Computed values

Task: estimate the ωB97M-V/C-PCM//B3LYP-D4 with no outer waters result for the aqueous equilibrium [Ru(H2O)6]³⁺ + NCS⁻ ⇌ [Ru(NCS)(H2O)5]²⁺ + H2O (ligand, in any protonation state: thiocyanate) (remark: the same calculation in ωB97M-V/SMD missed its lab check).
Answer: base-10 logarithm of the binding constant K at 25 °C 17.5

Q: What does LC-ωPBE-D3(BJ)/SMD//B3LYP-D4 with no outer waters give for the complexation reaction [AuCl(H2O)] + Cl⁻ ⇌ [AuCl2]⁻ + H2O in aqueous solution (remark: the same calculation in ωB97M-V/SMD missed its lab check; the method's mean absolute error on like measurements is 8.8 log units)?
A: The base-10 logarithm of the binding constant K at 25 °C is 14.7.